Simulation summary

rev-vdW-DF2 with HSE06 band edges run on hafnium oxide (HfO2) (P4_2/nmc), In_{Hf} defect, Δμ_i = 0 for all elements, relative to the elemental phases (remark: not checked against measurements) finished: midgap formation energy = 5.85 eV, q minimizing the formation energy E_f(q) at E_F = E_g/2 above the VBM = -1 e
scalar-relativistic r2SCAN run on an isolated pair of neutral Cu and Ru atoms, lowest electronic state found, spin-unrestricted finished: N_α − N_β at R = 1.3 Å = 1, N_α − N_β at R = 1.4 Å = 1, N_α − N_β at R = 1.6 Å = 3, N_α − N_β at R = 1.8 Å = 3, N_α − N_β at R = 2 Å = 3, N_α − N_β at R = 2.2 Å = 3
CCSD(T)//ωB97X-D3(BJ) run on the gas-phase dissociative ionization e⁻ + AlBr3(NCMe) → AlBr2(NCMe) + Br⁺ + 2 e⁻, NCMe: acetonitrile (remark: not checked against measurements) finished: 0 K thermochemical threshold energy = 16.21 eV
HSE06-D3(BJ)//r2SCAN+rVV10 run on amorphous Si3N4 with 4.3 NH2 and 4.3 NH per nm², reaction N-H* + HfCl4 → N-HfCl3* + HCl at a full inhibitor layer of HCOOH (bound by HCOOH + NH2* → CHO2* + NH3; 4.3 per nm²), less one molecule per cell,, 1.16 nm² cell (remark: not checked against measurements; its edge-sharing tetrahedra may be unusually reactive; one patch of a glass that a learned potential made; the slab has a lower form) finished: E_TS − E(separated reactants) = -0.05 eV, activation energy from the adsorbed state = 1.49 eV, shift of the transition-state energy by the inhibitor, inhibited less uninhibited surface, each at its best site = 1.45 eV, reaction energy from the separated reactants to the adsorbed products = -0.27 eV, overall reaction energy, separated reactants to separated products = 0.23 eV
HSE06 run on magnesium oxide (MgO) (Fm-3m), interstitial aluminum (Al_{i}) diffusion, path: the lowest for long-range travel, charge +3 (remark: not checked against measurements) finished: lowest principal value of the migration dipole tensor, P_saddle − ⟨P_ground⟩ with the ground state averaged over its orientations (positive when it dilates the lattice) = -1.6 eV, middle eigenvalue of ΔP = P_saddle − ⟨P_ground state⟩, with ⟨ ⟩ the average over orientations (positive for lattice expansion) = 1.1 eV, highest principal value of the activation elastic dipole tensor (saddle point minus orientation-averaged ground state, positive for expansion) = 1.1 eV
r2SCAN+rVV10 run on clean Si-terminated Ge(001)-(2×1), reaction SiH4(g) → SiH3* + H* (dissociative adsorption) at the two atoms of one dimer (bare Si and bare Si), A = 2.56 nm² per surface cell (remark: not checked against measurements) finished: adsorption energy before reaction (negative if bound) = -0.38 eV, E_rxn (product vs. separated reactants) = -2.24 eV
r2SCAN+rVV10 run on clean (110) facet of W, reaction Ta(NMe2)5 → Ta(NMe2)4* + NMe2* (Ta(NMe2)5 = pentakis(dimethylamido)tantalum) at a full inhibitor layer of acetic acid (bound by AcOH → C2H3O2* + ½ H2; 7.4 per nm²), less one molecule per cell,, A = 1.48 nm² per cell (remark: not checked against measurements; from a constrained structure, not a true saddle; the inhibitors move aside, over an unknown barrier) finished: E_TS − E(separated reactants) = 6.23 eV, activation energy from the adsorbed state = 6.83 eV, shift of the transition-state energy by the inhibitor, inhibited less uninhibited surface, each at its best site = 8.77 eV
LDA run on Si-doped tetragonal Hf0.5Zr0.5O2 (P42/nmc) with 6.25% of the cation sites substituted, Hf15Zr15Si2O64 SQS supercell, one configuration, matched to the polar phase's (001) plane at 0% biaxial strain, own lowest-energy orientation (remark: not checked against measurements; the tetragonal cell is distorted, and is tetragonal only on average) finished: ε_∞ (mean) = 5.19
LDA run on perovskite PbTiO3, (001) film at -1% biaxial strain, space group P4mm, pseudocubic axes a ≤ b, single domain at 0 K and fixed strain (remark: the same calculation in r2SCAN+rVV10 missed its lab check; functionals disagree over twofold along one direction; functionals give different space groups; the cell is polar, so this may be a frozen ferroelectric's response) finished: mean zero-frequency dielectric permittivity ε(0) = 225, zero-frequency dielectric constant for E ⊥ film plane = 35.5, ε_s along a = 319, static relative permittivity along the b axis = 319, c-axis static κ = 35.5
r2SCAN+rVV10 run on uncovered (0001) face of ruthenium, O atom (in C4H11OSi; bonded to C and Si) of reacted SiMe3(OEt) (split into C4H11OSi (on Ru) and CH3 (on Ru)), θ = 0.99 nm⁻² (remark: other products may be lower) finished: length of the O–C bond = 1.39 angstrom, length of the O–Si bond = 1.69 angstrom, height h above the top non-H atom of the adsorbate-free slab = 3.2 angstrom
r2SCAN+rVV10//rev-vdW-DF2 run on reaction TiCpCl3* → TiCpCl2* + Cl* on Si-terminated C54-TiSi2(111) (remark: the same calculation in rev-vdW-DF2 missed its lab check) finished: E_a from the adsorbed reactant = 0.43 eV, apparent activation energy relative to the gas-phase reactant = -0.17 eV
PBEsol run on polar Pca2₁ phase of HfO2 with 6.25 cat.% Al and compensating vacancies on 1.56% of O sites, Hf30Al2O63 SQS supercell, one configuration, matched to the polar phase's (001) plane at -3% biaxial strain, own lowest-energy orientation (remark: not checked against measurements) finished: smallest pseudocubic lattice constant = 4.848 angstrom, intermediate edge length of the pseudocubic cell = 5.062 angstrom, pseudocubic long-axis length = 5.273 angstrom
r2SCAN+rVV10 run on OH-terminated amorphous SiO2 (4.1 OH nm⁻²), bis(ethylcyclopentadienyl)ruthenium adsorbed on a full inhibitor layer of HCOOH (bound by HCOOH + OH* → CHO2* + H2O; 4.1 per nm²), A = 1.45 nm² per cell (remark: one patch of a glass that a learned potential made; the slab has a lower form) finished: closest H···Si contact, H of the molecule to Si of the surface = 2.81 angstrom, precursor Ru height relative to the top of the undisturbed layer (highest heavy atom) = 1.1 angstrom, net Bader charge of the adsorbed molecule = 0.06 e
HSE06 (partly with r2SCAN force constants) + T-matrix and Boltzmann transport run on ZnInGaO4 (R3m), Be on Zn's site, ordered model, neutral, 1e20 defects/cm³, 300 K, relaxation-time approximation (remark: the same calculation in r2SCAN missed its lab check; the real, disordered material conducts heat much less well) finished: phonon frequency f_50 at 50% of the accumulated κ_ph = 1.7 THz, phonon mean free path Λ corresponding to a normalized cumulative thermal conductivity of 50% = 200 nm
ωB97M-V/SMD//B3LYP-D4 run on aq. reaction forming SiF3Cl plus SiH3(NHSiH3) from HCl plus SiF3(N(SiH3)2), 1 M undissociated species in pure water, implicit solvent only (remark: checked against only a few measurements) finished: ΔG_rxn at 25 °C = -6.5 kJ mol⁻¹, ΔE_rxn (electronic) = -0.8 kJ mol⁻¹
PBEsol on r2SCAN geometries run on indium arsenide (InAs) (F-43m), antiphase boundary with (110) as its boundary plane, offset in-plane from the ideal structure, free-electron density n_e = 2×10²⁰/cm³ (remark: not checked against measurements) finished: fault energy per unit area = 362 mJ/m²
HSE06 (relaxed in HSE06) run on O-vacancy defect in a-In-Ga-Zn-O of metal composition In:Ga:Zn = 1:1:4 (atomic), number of atoms: 156, sample index: 3, Fermi level: CBM, reference: ½O2 (remark: a learned potential made the glass; not checked against measurements; the highest saddle's energy is only estimated) finished: ΔE_f(min) + ΔE_m(long-range) for charge state +2 = 3.94 eV
scalar-relativistic PBE0 run on an isolated pair of neutral Co and Re atoms, lowest electronic state found, head-on collision, by centre-of-mass energy (remark: not checked against measurements) finished: distance of closest approach at 300 eV = 0.848 angstrom, distance of closest approach at 1000 eV = 0.644 angstrom, distance of closest approach at 3000 eV = 0.4689 angstrom
harmonic transition-state theory on r2SCAN+rVV10//rev-vdW-DF2 run on the reaction C2H4* → 2 CH2* on Al/Co-terminated CoAl(110) (remark: the same calculation in rev-vdW-DF2 missed its lab check on barriers; the energy of spin polarization is rev-vdW-DF2's; the program warned about an electronic state; the slab's lower magnetic state isn't used) finished: log10 of the forward rate constant in s⁻¹ at 200 °C = -0.8, log10 of the forward rate constant in s⁻¹ at 300 °C = 1.7, log10 of the forward rate constant in s⁻¹ at 400 °C = 3.5, log10 of the reverse rate constant in s⁻¹ at 300 °C, per site at unit coverages = 2.8, log10 of the reactive sticking coefficient at 300 °C = -0.8
B2GP-PLYP-D3(BJ)//ωB97X-D3(BJ) run on gas-phase dissociative electron attachment e⁻ + HfMeCl3 → HfCl3 + CH3⁻ (remark: not checked against measurements) finished: 0 K thermochemical threshold energy = 3.40 eV
optB88-vdW//rev-vdW-DF2 run on CH2CHCH2-precovered (6.3 nm⁻²), Si-terminated CoSi2(111) with adsorbed SiH2Cl2, in-plane cell area 1.12 nm² (remark: the same calculation in rev-vdW-DF2 missed its lab check on clean surfaces; the surface itself rearranges; the search may have missed a lower arrangement of the layer) finished: chemisorption or physisorption energy (negative if bound) = -0.57 eV, adsorption energy difference from the bare surface (positive if weaker) = -0.13 eV
DD-r2SCAN run on monoclinic ZrO2 (P21/c), Mo on Zr's site, net spin 2 μB at charge 0 and 3 μB at charge -1 (remark: the host also self-traps holes; such values missed their lab check) finished: vertical optical emission energy, defect to valence band, charge -1 before capture = 2.85 eV, vertical optical ionization energy, hole to the valence band, initial charge state 0 = 5.58 eV
optB88-vdW//r2SCAN+rVV10 run on clean (111) facet of Pt, reaction RuCpEt(CO)2 → C9H9O2Ru* + H* (by C-H scission; RuCpEt(CO)2 = dicarbonyl(cyclopentadienyl)(ethyl)ruthenium), A = 1.07 nm² per cell (remark: not checked against measurements; its electronic state is in doubt) finished: reaction energy from the separated reactants to the adsorbed products = -1.96 eV
PW6B95-D3(BJ)//ωB97X-D3(BJ) run on gas-phase adduct of InCl3 with SiH2Cl2 preceding the silylation step that forms In(SiHCl2)Cl2 and HCl, multiplicity: singlet (remark: not checked against measurements) finished: ΔH(298 K) relative to separated reactants = -34.4 kJ mol⁻¹
scalar-relativistic r2SCAN run on isolated Li⁰–S⁰ atom pair, Li → S (at rest), vs. E_lab, classical scattering on the repulsive part of V(r), lowest state found (remark: not checked against measurements) finished: nuclear contribution to the stopping cross section at 122 eV = 49.5 eV Å², nuclear contribution to the stopping cross section at 365 eV = 71.8 eV Å², nuclear contribution to the stopping cross section at 1216 eV = 88.0 eV Å², nuclear contribution to the stopping cross section at 3649 eV = 81.3 eV Å²
ωB97M-V//ωB97X-D3(BJ) run on gaseous ZnPh, name: phenylzinc finished: Zn 4s character of the added electron's orbital in the geometry-optimised anion = 52 %, C 2p character of the added electron's orbital in the geometry-optimised anion = 22 %, C 2s character of the added electron's orbital in the geometry-optimised anion = 9 %, excess-electron orbital weight outside the occupied free-atom shells (relaxed anion) = 15 %, root-mean-square orbital radius r_rms of the excess electron (relaxed anion) = 2.2 angstrom
r2SCAN+rVV10 run on polar orthorhombic (Pca21) ZrO2 with Gd on 12.5% of the cation sites, Si on 6.25% of the cation sites and compensating vacancies on 3.12% of the O sites, stress-free, one quasi-random Zr26Gd4Si2O62 cell (remark: the polar phase is strongly distorted) finished: effective coordination number around Gd = 6.9, mean interatomic distance from Gd to its bonded neighbors = 2.323 angstrom, effective coordination number around Zr = 6.3, mean interatomic distance from Zr to its bonded neighbors = 2.133 angstrom, effective coordination number around Si = 4.3, mean interatomic distance from Si to its bonded neighbors = 1.707 angstrom
ωB97M-V//ωB97X-D3(BJ) run on protonolysis reaction SiH2Cl2(g) + HCl(g) → SiHCl3(g) + H2(g) (remark: this method missed its lab check on activation energies) finished: singlet TS enthalpy relative to isolated reactants (T = 298 K) = 153.4 kJ mol⁻¹
r2SCAN+rVV10//rev-vdW-DF2 run on dissociation of adsorbed BCl2 into adsorbed BCl and Cl on Rh(211) (remark: the same calculation in rev-vdW-DF2 missed its lab check; the slab's lower magnetic state isn't used) finished: E_a from the adsorbed reactant = 0.00 eV
transition-state theory on r2SCAN+rVV10 run on clean (001) surface of silicon with 2×1 periodicity, reaction PH3(g) → PH2* + H* (dissociative adsorption) at facing atoms of two dimer rows (bare Si and bare Si), A = 2.36 nm² per surface cell (remark: this method missed its lab check on barriers; a state with two lone dangling bonds may have a lower, spin-polarized form) finished: log10 of the rate coefficient in s⁻¹ for crossing the barrier out of the adsorbed state at 400 °C = 10.4, log10 of the rate coefficient in s⁻¹ for crossing the barrier out of the adsorbed state at 600 °C = 10.9, log10 of the rate coefficient in s⁻¹ for crossing the barrier out of the adsorbed state at 800 °C = 11.3, log10 of the rate coefficient in s⁻¹ for crossing the barrier out of the adsorbed state at 1000 °C = 11.5
B2GP-PLYP-D3(BJ)//ωB97X-D3(BJ) run on electron-induced cleavage of a free Ga(NCO)2 molecule into neutral Ga(NCO), the NCO⁺ fragment ion and 2 outgoing electrons (remark: not checked against measurements) finished: 0 K thermochemical threshold energy = 13.89 eV
transition-state theory on ωB97M-V//PBE0-D3(BJ) run on gas-phase reaction SiMe3(NMe2) + H2O → SiMe3(OH) + HNMe2 (remark: not checked against measurements; the barrier from the reactants' complex may be much higher) finished: log10(k_obs/s⁻¹) under pseudo-first-order conditions, 100 Pa co-reactant, 200 °C = -7.2, log10(k_obs/s⁻¹) under pseudo-first-order conditions, 100 Pa co-reactant, 300 °C = -5.6, log10(k_obs/s⁻¹) under pseudo-first-order conditions, 100 Pa co-reactant, 400 °C = -4.5